Computed values

Hg₇S₅SeTe (space group R3m)
functional: LDA
remark: doubtful: it includes the strain energy of another functional's geometry
formation energy: -0.2 eV per atom

Ga2AlAs2Bi (space group P3m1)
functional: PET-OMAD-S (machine-learned potential)
formation energy: -0.1 eV per atom

ZnCuSn₂O₆ (space group R3)
functional: revTPSS
remark: doubtful: it includes the strain energy of another functional's geometry
formation energy: -1.4 eV per atom

LiZnFeO3 (space group C2)
functional: GGA-PBEsol
remark: doubtful: it relaxed to a cell whose proportions differ from the given one's by over 8%
formation energy: -1.5 eV per atom